Simulation summary

crystal  symmetry  functional  result
LuYRh<sub>2</sub>  #225  DFT (r2SCAN)  logarithmic average phonon frequency ω<sub>log</sub> in r2SCAN 10.6 meV; λ⟨ω²⟩ 16 meV²
CrB-type SrSi  Cmcm  DFT (r2SCAN)  logarithmic average phonon frequency ω<sub>log</sub> in r2SCAN 19.3 meV; λ⟨ω²⟩ 102 meV²
Ba<sub>3</sub>SrSn<sub>3</sub>Si  #38  DFT (r2SCAN)  logarithmic average phonon frequency ω<sub>log</sub> in r2SCAN 9.3 meV; λ⟨ω²⟩ 30 meV²
RhCuBe<sub>2</sub>  #225  DFT (r2SCAN)  logarithmic average phonon frequency ω<sub>log</sub> in r2SCAN 24.0 meV; twice the first moment of the Eliashberg function α²F(ω) in r2SCAN 400 meV²